{"compound": "Ge1 Hf3 Si2 Zr3", "space_group": "P-62m, #189", "method": "MN15-L", "mean density of states in a window of roughly ±0.4 eV centred on E_F [states/eV per atom]": 0.621}
{"compound": "Br2 Co1", "space_group": "P-3m1, #164", "system": "ultrathin sheet, thickness 1 layer", "method": "rVV10", "net spin moment [μB/atom]": 1.0}
{"compound": "B7 Mg1", "space_group": "C2/m, #12", "system": "Te at the Mg position (12-fold site), sublattice concentration 1/8", "method": "HSE", "substitution energy [eV]": 8.6}
{"compound": "ordered Hf0.5Zr0.5Mo2O8", "space_group": "C2, #5", "method": "GGA-PBEsol", "calculated bandgap [eV]": 2.9}
{"compound": "As2 Ga2 In1 Sb1", "space_group": "I-4m2, #119", "system": "(100) surface, 6.3 Å slab", "method": "HSE", "electron affinity [eV]": 4.4}
{"compound": "LaNiGa", "space_group": "P63/mmc", "system": "(11-20) surface, 8.5 Å film", "method": "GGA-PBEsol", "mean density of states in a window of roughly ±0.2 eV centred on E_F [states/eV per atom]": 0.752}
{"compound": "In5 Pt1", "space_group": "P21/m, #11", "system": "(100) surface, 12.5 Å slab", "method": "BEEF-vdW", "remark": "doubtful: it includes the strain energy of another functional's geometry", "E_surf [J m⁻²]": 0.4}
{"compound": "Ru2CoCuAl4", "space_group": "P4mm", "system": "(110) surface, 4.2 Å film", "method": "LDA+SOC", "remark": "doubtful", "workfunction [eV]": 4.9}
{"compound": "Fe1 La1 O6 Sn1 Sr1", "space_group": "Pc, #7", "system": "Al at the Sn position, sublattice concentration 1/4", "method": "r²SCAN", "remark": "not the ground state", "length of lattice vector a [Å]": 5.606, "lattice parameter b [Å]": 5.595, "c [Å]": 9.676, "average bond length at the dopant site (6 nearest neighbors) [Å]": 1.944, "relative change in mean atomic volume [%]": -3.225}
{"compound": "Ca2 La1 O6 Ta1", "space_group": "C2/m, #12", "system": "(010) surface, 11.7 Å slab", "method": "HSE", "ionization potential (IP) [eV]": 6.3}
{"compound": "Na2MoF6", "space_group": "P-31m", "method": "HSE", "net spin moment [μB/atom]": 0.2}
{"compound": "As4 In6 N1 P1", "space_group": "Pm, #6", "system": "Si at the As position (site 2 of 4), sublattice concentration 1/8", "method": "PET-OMAD-S+D3(BJ) (machine-learned potential)", "substitution energy [eV]": 1.3}
{"compound": "Co1 H3 Sc1", "space_group": "Cmcm, #63", "system": "(100) surface, 5.2 Å slab", "method": "r²SCAN", "net spin moment [μB/atom]": 0.3}
{"compound": "Ge", "space_group": "P43212", "system": "W substituting for Ge (site 1 of 2), 1 in 48", "method": "r²SCAN", "remark": "doubtful", "substitution energy [eV]": 3.5}
{"compound": "Al1 Mo2 Nb2 W1", "space_group": "Cm, #8", "method": "LDA", "mean density of states in a window of roughly ±0.4 eV centred on E_F [states/eV per atom]": 0.839}
{"compound": "Ca1 Ir2 O6", "space_group": "P-31m, #162", "system": "(10-11) surface, 6.6 Å slab", "method": "HSE", "max. atomic spin moment m_s [μB]": 0.911}